First-principles data

- amorphous Ga-Zn oxide (Ga:Zn = 1:1), Ga atom (neighbours O at 1.85, 1.85 and 1.92 Å; H at 1.54 Å; nearest metal Ga at 3.08 Å; 1.54 Å from the defect) at an O vacancy holding two H (charge 0; as two H on metals; the missing O was bonded to 2 Ga and 1 Zn; nearest metals Ga at 1.7 Å, Ga at 2.9 Å, Ga at 3.1 Å, Zn at 3.6 Å and Ga at 3.7 Å): r2SCAN ΔSCF (remark: not checked against measurements; a learned potential made the glass; includes a lasting rearrangement of the glass) Ga 2p BE shift vs. mean Ga BE of the defect-free film -0.20 eV
- Ga2O3 in the amorphous phase, Ga atom (neighbours O at 1.95, 2.01, 2.01, 2.02 and 2.34 Å; H at 1.54 Å; nearest metal Ga at 2.94 Å; 1.54 Å from the defect) at an O vacancy holding one H (charge -1; as H on metal; the missing O was bonded to 3 Ga; nearest metals Ga at 1.7 Å, Ga at 1.7 Å, Ga at 2.0 Å, Ga at 3.3 Å and Ga at 3.3 Å): r2SCAN ΔSCF (remark: not checked against measurements; a learned potential made the glass; metals trap two of the electrons; without the cell's charged background, about 0.2 eV higher per unit of positive charge) Ga 2p BE shift vs. mean Ga BE of the defect-free film -0.62 eV
- non-crystalline In-Ga oxide of metal composition In:Ga = 1:5, Ga atom (neighbours O at 1.82, 1.86, 1.88 and 1.97 Å; nearest metal Ga at 2.75 Å; 2.55 Å from the defect) at an O vacancy (charge +2; the missing O was bonded to 1 In and 2 Ga; nearest metals Ga at 2.4 Å, Ga at 2.6 Å, In at 2.6 Å, In at 3.0 Å and Ga at 3.1 Å): HSE06 ΔSCF on r2SCAN geometries (remark: not checked against measurements; a learned potential made the glass; includes a lasting rearrangement of the glass; without the cell's charged background, about 0.2 eV higher per unit of positive charge) Ga 2p BE shift vs. mean Ga BE of the defect-free film 0.63 eV
- amorphous Ga-Zn oxide (Ga:Zn = 2:1), Ga atom (with a share of the trapped electrons; neighbours O at 1.88, 1.88 and 1.89 Å; nearest metal Ga at 2.39 Å; 1.35 Å from the defect) at an O vacancy (charge 0; the missing O was bonded to 3 Ga; nearest metals Ga at 1.4 Å, Ga at 1.9 Å, Ga at 2.7 Å, Zn at 3.2 Å and Ga at 3.5 Å): LAK ΔSCF on r2SCAN geometries (remark: not checked against measurements; a learned potential made the glass) Ga 2p BE shift vs. mean Ga BE of the defect-free film -0.73 eV